Simulation summary

Task: estimate the HSE result for the (010) facet of Cu₂SiTe₃ (Fdd2, #43) (film thickness 12.5 Å).
Answer: calculated lowest direct bandgap 0.882 eV

Task: estimate the rMS-RPBEl result for VWGeSi₃ (P4mm, #99) (remark: doubtful: it includes the strain energy of another functional's geometry).
Answer: enthalpy of formation -0.29 eV atom⁻¹

Q: What does r²SCAN give for ordered Cu₂ZnSnSe₀.₅S₁.₅Te₂ (Cm, #8)?
A: The enthalpy of formation is -0.37 eV atom⁻¹.

Q: What does MS1 give for ZrPtSSe₃ (Pm, #6) (remark: doubtful)?
A: The effective mass of electrons is 0.46 m₀.

Q: What does GGA-PBEsol give for the (100) surface of CrCo5 (C2/m) (11.0 Å film) (remark: doubtful)?
A: The average DOS within approximately ±0.2 eV of the Fermi level is 1.422 states/eV per atom, the spin polarization near EF is -41.95 % and the largest atomic spin magnetic moment is 1.393 μB.

Q: What does HISS give for the (110) facet of rutile-type molybdenum dioxide (film thickness 10.4 Å)?
A: The calculated energy band gap is 0.00 eV.

Q: What does DD-r2SCANH give for Sn substituting for Si in Ag2SiSeTe2 (Cm) (1 in 6)?
A: The calculated largest gap near EF is 1.035 eV and the calculated energy separation between the highest filled and lowest empty states is 1.035 eV.

Q: What does GGA-PBEsol give for the (101̄0) facet of magnesium germanide (P6̄2m, #189) (film thickness 12.3 Å)?
A: The specific surface energy is 0.91 J/m².

Q: What does GGA-PBEsol give for Bi₃AsSe₃ (P2₁/m, #11) (remark: without LO-TO splitting)?
A: The highest phonon wavenumber at q = 0 (without LO–TO splitting) is 183 cm-1.

Task: estimate the PET-OMat-S (machine-learned potential) result for Nb(Ti) (next to 6 Ge, 4 Si, 2 Ti and 2 W) in Ti₃WGe₄Si₄ (P2, #3) (1 in every 6 substituted).
Answer: substitution energy E_sub 0.26 eV

Q: What does SevenNet-0 (machine-learned potential) give for Cs₂BrClF₁₂ (R3̄, #148)?
A: The Voigt–Reuss–Hill shear modulus is 5.90 GPa, the polycrystalline Young's modulus (Hill) is 15.17 GPa, the elastic tensor component C11 is 22.00 GPa, the elastic tensor component C12 is 7.39 GPa, the elastic tensor component C13 is 4.62 GPa and the elastic tensor component C33 is 28.92 GPa.

Q: What does GGA-PBEsol give for the (11-20) surface of RbLi2BiCl6 (R-3) (6.6 Å film) (remark: doubtful: the cells may differ in a second way, such as a distortion that only some of them made, so their differences needn't come from the stated change)?
A: The film thickness (nucleus to nucleus) is 6.002 Å.